Computed values

With PBEsol, we obtain for Mo1 Nb1 Pt1 Ru1 (space group #47) a K0 of 281 GPa.

Calculations on Al3 Bi1 In1 P3 (space group #156) (3 GPa) with LDA yield an electronic density of states near the Fermi level (within about 0.2 eV) of 0.115 states/eV per atom.

With r2SCAN, we obtain for Hf1 O3 Zn1 (space group #148) a CBM effective mass of 0.41 m0.

Calculations on Au1 Cu1 I4 Rb1 Tl1 (space group #5) ([100] axis strained uniaxially by -0.5%) with r2SCAN yield a lowest zone-centre optic mode frequency (negative when imaginary) of 19.62 cm^-1.

With r2SCAN, we obtain for As1 Bi2 Ga3 (space group #36) (same cell size and shape as Ga3AsSb2) an electronic density of states near the Fermi level (within about 0.4 eV) of 0.052 states/eV per atom.

Calculations on chalcopyrite zinc tin diarsenide with HSE06 yield an E_form of -0.3 eV atom⁻¹. Measurements on it find a formation enthalpy of -58.6 kJ/mol, or -0.152 eV/atom.

With PBEsol, we obtain for Au2 Ge1 S1 Se2 (space group #36) a volume per atom of 26 Å³/atom.

With PBEsol, we obtain for CdZn3S3Se (space group R3m) (+4.5% shear strain between [0001] and [11-20]) an energy difference ΔE with respect to the unstrained lattice of 3.035 meV/atom and a shear stress τ of 1.016 GPa.

Calculations on Heusler TiCu2Al with SCAN yield an E_form of -0.4 eV atom⁻¹.

With PBEsol, we obtain for Mg1 O8 Si2 Zn3 (space group #8) a volume per atom of 9 Å³/atom.

With PET-OMAD-S+D3(BJ) (machine-learned potential), we obtain for Cl1 F4 N1 O1 (space group #108) (remark: without LO-TO splitting) a highest-frequency Γ mode without LO–TO splitting of 2219 cm^-1.

With PBEsol on HSE06 bands with spin–orbit coupling, we obtain for 3R-molybdenum(IV) telluride (ε_biax = +3% in the (0001) plane) (remark: doubtful) a directionally averaged electron mobility at 300 K of 124.5 cm² V⁻¹ s⁻¹, a mean μe in the strained plane at 300 K of 186.5 cm² V⁻¹ s⁻¹, a 300 K electron mobility, perpendicular to the plane of strain of 0.458 cm² V⁻¹ s⁻¹, a hole mobility at 300 K averaged over x, y and z of 70.52 cm² V⁻¹ s⁻¹, a μh (strain-plane average, 300 K) of 97.05 cm² V⁻¹ s⁻¹ and a 300 K hole mobility in the direction normal to the strained plane of 17.46 cm² V⁻¹ s⁻¹.